Computed values

Q: What does OFR2 give for TiSc₂O (P6₃/mmc, hexagonal) (in the Sc₂ZrO lattice)?
A: The density of states within about 0.2 eV of the Fermi energy is 0.952 states/eV per atom.

Task: estimate the HSE06 result for Mo₂ZnMgN₄ (P3̄m1, trigonal) (uniaxial [0001] strain of -3.6%).
Answer: calculated smallest valence-to-conduction band gap at the same k-point 2.382 eV

Q: What does WC give for Au2Ag6Bi (Immm) (remark: doubtful: it includes the strain energy of another functional's geometry)?
A: The formation energy is 0.1 eV per atom.

Q: What does r2SCAN+rVV10 give for TcPb₂O₄ (I4/mmm, tetragonal)?
A: The calculated bandgap is 0.0 eV.

Q: What does PET-OMat-S+D3(BJ) (machine-learned potential) give for Hg₃Mg₃Se₅Te (P3m1, trigonal)?
A: The formation energy is -0.6 eV per atom.

Q: What does SevenNet-0+D3(BJ) (machine-learned potential) give for GaCd₂AgS₂Se₂ (Cm, monoclinic)?
A: The formation energy is -0.5 eV per atom.

Task: estimate the r2SCAN result for ScYAl2O6 (P-3m1).
Answer: average volume per atom 11 Å³/atom

Task: estimate the r2SCAN+SOC result for CoTi₃Hf₃SeS (P6̄, hexagonal) (+1.6% biaxial strain in (0001), no Poisson relaxation).
Answer: density of states within about 0.2 eV of the Fermi energy 0.572 states/eV per atom, strain energy 8.778 meV atom⁻¹ and average in-plane stress (tensile positive) 4.954 GPa